r2SCAN gives cleavage along the (210) plane of MgO (Fm3̄m) (cleavage across an interplanar gap of 0.94 Å, exposing Mg and O atoms on each side) (remark: not checked against measurements) a relaxed cleavage energy (sum over both faces, 1×1 cell) of 3.73 J/m², a rigid decohesion energy (sum over both surfaces, no relaxation) of 4.30 J/m², a σ_max of the rigid traction–separation curve of 29.5 GPa, a crack opening at the maximum of the traction–separation curve of 0.51 Å and a rigid decohesion energy per bond crossing the cleavage plane of 0.88 eV.

r2SCAN gives decohesion at a (111) layer of niobium atoms substituting for copper in Cu (Fm3̄m) (4.52 Nb atoms/nm² (1 per 4 primitive surface cells), charge-neutral supercell, cleaved between atomic layers 2.06 Å apart) (remark: not checked against measurements) a relaxed work of separation W_sep (both surfaces combined) of 3.04 J/m².

PBEsol on rescaled r2SCAN geometries gives cleavage on the (310) plane of RuAl (Pm-3m) (cut between atomic planes 0.94 Å apart, with Ru and Al outermost on both sides) (remark: not checked against measurements; may be of another magnetic state) a relaxed cleavage energy (sum over both faces, 1×1 cell) of 5.65 J/m², a rigid decohesion energy (sum over both surfaces, no relaxation) of 6.13 J/m² and a critical stress σc for rigid cleavage, estimated at the r²SCAN peak-stress opening of 35.8 GPa.

r2SCAN+rVV10 on r2SCAN geometries predicts that cleavage along the (101̄0) plane of Ru (P6₃/mmc) (cleaved between atomic layers spaced 1.56 Å apart) (remark: not checked against measurements; r2SCAN probably overstates the clean faces' magnetism) has a relaxed cleavage energy (sum over both faces, 1×1 cell) of 7.14 J/m², a rigid decohesion energy (sum over both surfaces, no relaxation) of 7.34 J/m² and a critical stress σc for rigid cleavage, estimated at the r²SCAN peak-stress opening of 46.7 GPa.

rev-vdW-DF2 on rescaled r2SCAN+rVV10 geometries predicts that cleavage along the (0001) plane of C (P6₃/mmc) (graphitic polymorph, split between adjacent atomic planes 3.33 Å apart in the bulk) (remark: not checked against measurements) has a relaxed cleavage energy (sum over both faces, 1×1 cell) of 0.382 J/m², a rigid decohesion energy (sum over both surfaces, no relaxation) of 0.382 J/m² and a maximum cohesive stress σ_max for rigid separation, estimated at the r2SCAN+rVV10 peak position of 2.29 GPa.

r2SCAN+rVV10 on r2SCAN geometries predicts that cleavage along the (211) plane of TiN (Fm3̄m) (cleavage across an interplanar gap of 0.86 Å, exposing Ti and N atoms on each side) (remark: not checked against measurements; r2SCAN probably overstates the clean faces' magnetism) has a relaxed cleavage energy (sum over both faces, 1×1 cell) of 6.61 J/m², a rigid decohesion energy (sum over both surfaces, no relaxation) of 8.66 J/m² and a critical stress σc for rigid cleavage, estimated at the r²SCAN peak-stress opening of 55.8 GPa.

r2SCAN predicts that cleavage along the (110) plane of PtAl₂ (Fm3̄m) (fluorite structure, cleaved between atomic layers 2.09 Å apart, both surfaces terminated by Pt and Al) (remark: not checked against measurements) has a relaxed cleavage energy (sum over both faces, 1×1 cell) of 2.98 J/m², a rigid decohesion energy (sum over both surfaces, no relaxation) of 3.09 J/m², a σ_max of the rigid traction–separation curve of 20.8 GPa, a crack opening at the maximum of the traction–separation curve of 0.6 Å and a rigid decohesion energy per bond crossing the cleavage plane of 0.59 eV.

PBEsol on rescaled r2SCAN geometries predicts that cleavage on the (110) plane of ZrC (Fm-3m) (with a stepped cut in a cell of 4.71 × 6.66 Å) (remark: not checked against measurements) has an ideal work of separation to form two relaxed surfaces in the most favorable configuration found with r2SCAN of 5.47 J/m².

r2SCAN gives cleavage along the (110) plane of Rh (Fm3̄m) (cleaved between atomic layers spaced 1.34 Å apart) (remark: not checked against measurements; r2SCAN probably overstates the clean faces' magnetism) a relaxed cleavage energy (sum over both faces, 1×1 cell) of 5.25 J/m², a rigid decohesion energy (sum over both surfaces, no relaxation) of 5.46 J/m², a σ_max of the rigid traction–separation curve of 33.7 GPa, a crack opening at the maximum of the traction–separation curve of 0.55 Å and a rigid decohesion energy per bond crossing the cleavage plane of 0.58 eV.

PBEsol on rescaled r2SCAN geometries gives cleavage along the (100) plane of MgF₂ (P4₂/mnm) (structure type: rutile, bulk interlayer distance at the cut: 0.49 Å, termination: F on each side) (remark: not checked against measurements) a relaxed cleavage energy (sum over both faces, 1×1 cell) of 1.52 J/m², a rigid decohesion energy (sum over both surfaces, no relaxation) of 1.956 J/m² and a critical stress σc for rigid cleavage, estimated at the r²SCAN peak-stress opening of 14.9 GPa.

RPBE on rescaled PBEsol geometries gives cleavage through a sheet of interstitial H in the (0001) plane of Co (P63/mmc) (19.12 H per nm² or 1 per primitive cell of the plane, neutral cell, cut between atomic planes 1.98 Å apart) (remark: not checked against measurements) a relaxed work of separation W_sep (both surfaces combined) of 2.16 J/m².

RPBE on rescaled r2SCAN geometries predicts that cleavage on the (100) plane of RuSi (Pm-3m) (cut between atomic planes 1.46 Å apart, with Ru outermost on one side and Si on the other) (remark: not checked against measurements; may be of another magnetic state) has a relaxed cleavage energy (sum over both faces, 1×1 cell) of 5.24 J/m², a rigid decohesion energy (sum over both surfaces, no relaxation) of 5.76 J/m² and a critical stress σc for rigid cleavage, estimated at the r²SCAN peak-stress opening of 37.5 GPa.

RPBE on rescaled r2SCAN geometries predicts that cleavage along the (110) plane of Mo (Im3̄m) (cleaved between atomic layers spaced 2.23 Å apart) (remark: not checked against measurements) has a relaxed cleavage energy (sum over both faces, 1×1 cell) of 5.25 J/m², a rigid decohesion energy (sum over both surfaces, no relaxation) of 5.42 J/m² and a critical stress σc for rigid cleavage, estimated at the r²SCAN peak-stress opening of 35.0 GPa.

r2SCAN predicts that cleavage on the (310) plane of Al (Fm-3m) (with a stepped cut in a cell of 6.31 × 7.98 Å) (remark: not checked against measurements) has an ideal work of separation to form two relaxed surfaces in the most favorable configuration found with r2SCAN of 2.34 J/m².

RPBE on rescaled r2SCAN geometries predicts that cleavage along the (100) plane of Ir (Fm3̄m) (cleaved between atomic layers spaced 1.92 Å apart) (remark: not checked against measurements) has a relaxed cleavage energy (sum over both faces, 1×1 cell) of 5.31 J/m², a rigid decohesion energy (sum over both surfaces, no relaxation) of 5.55 J/m² and a critical stress σc for rigid cleavage, estimated at the r²SCAN peak-stress opening of 42.3 GPa.

PBEsol on rescaled r2SCAN geometries gives cleavage along the (111) plane of TiAl (P4/mmm) (L1_0 structure, cleaved at an interlayer spacing of 2.31 Å, mixed Ti-Al termination on both surfaces) (remark: not checked against measurements; may be of another magnetic state) a relaxed cleavage energy (sum over both faces, 1×1 cell) of 3.80 J/m², a rigid decohesion energy (sum over both surfaces, no relaxation) of 3.86 J/m² and a critical stress σc for rigid cleavage, estimated at the r²SCAN peak-stress opening of 24.2 GPa.

r2SCAN gives cleavage along the (001) plane of TiAl₃ (I4/mmm) (D022 structure, cut between atomic planes 2.14 Å apart, with Al outermost on one side and Ti and Al on the other) (remark: not checked against measurements; r2SCAN probably overstates the clean faces' magnetism) a relaxed cleavage energy (sum over both faces, 1×1 cell) of 3.48 J/m², a rigid decohesion energy (sum over both surfaces, no relaxation) of 3.91 J/m², a σ_max of the rigid traction–separation curve of 24.2 GPa, a crack opening at the maximum of the traction–separation curve of 0.68 Å and a rigid decohesion energy per bond crossing the cleavage plane of 0.45 eV.

r2SCAN gives cleavage along the (110) plane of CaF₂ (Fm3̄m) (fluorite-type structure, with a stepped cut in a cell of 3.84 × 10.87 Å) (remark: not checked against measurements) an ideal work of separation to form two relaxed surfaces in the most favorable configuration found with r2SCAN of 1.332 J/m².

PBEsol on rescaled r2SCAN geometries predicts that cleavage along the (100) plane of FeAl (Pm3̄m) (cut between atomic planes 1.42 Å apart, with Fe outermost on one side and Al on the other, reconstructed in a cell of 2.84 × 5.68 Å) (remark: not checked against measurements) has an ideal work of separation to form two relaxed surfaces in the most favorable configuration found with r2SCAN of 5.09 J/m².

r2SCAN gives cleavage on the (0001) plane of WC (P-6m2) (WC-type structure, with a stepped cut in a cell of 5.82 × 5.82 Å at 60°) (remark: not checked against measurements) an ideal work of separation to form two relaxed surfaces in the most favorable configuration found with r2SCAN of 7.64 J/m².

r2SCAN predicts that cleavage along the (100) plane of CoSi₂ (Fm3̄m) (fluorite-type structure, with a stepped cut in a cell of 5.31 × 5.31 Å) (remark: not checked against measurements; r2SCAN probably overstates the clean faces' magnetism) has an ideal work of separation to form two relaxed surfaces in the most favorable configuration found with r2SCAN of 4.93 J/m².

r2SCAN predicts that cleavage along the (211) plane of BaF₂ (Fm3̄m) (fluorite structure, cleaved between atomic layers 1.26 Å apart, both surfaces terminated by Ba and F) (remark: not checked against measurements) has a relaxed cleavage energy (sum over both faces, 1×1 cell) of 1.072 J/m², a rigid decohesion energy (sum over both surfaces, no relaxation) of 1.935 J/m², a σ_max of the rigid traction–separation curve of 9.26 GPa, a crack opening at the maximum of the traction–separation curve of 0.67 Å and a rigid decohesion energy per bond crossing the cleavage plane of 0.35 eV.

r2SCAN predicts that cleavage along the (100) plane of NbC (Fm3̄m) (cleavage across an interplanar gap of 2.24 Å, exposing Nb and C atoms on each side) (remark: not checked against measurements) has a relaxed cleavage energy (sum over both faces, 1×1 cell) of 3.05 J/m², a rigid decohesion energy (sum over both surfaces, no relaxation) of 3.86 J/m², a σ_max of the rigid traction–separation curve of 32.2 GPa, a crack opening at the maximum of the traction–separation curve of 0.4 Å and a rigid decohesion energy per bond crossing the cleavage plane of 1.21 eV.

PBEsol on rescaled r2SCAN geometries predicts that cleavage along the (100) plane of Al₃Sc (Pm3̄m) (L12 structure, cut between atomic planes 2.04 Å apart, with Al and Sc outermost on one side and Al on the other) (remark: not checked against measurements) has a relaxed cleavage energy (sum over both faces, 1×1 cell) of 2.98 J/m², a rigid decohesion energy (sum over both surfaces, no relaxation) of 3.00 J/m² and a critical stress σc for rigid cleavage, estimated at the r²SCAN peak-stress opening of 20.8 GPa.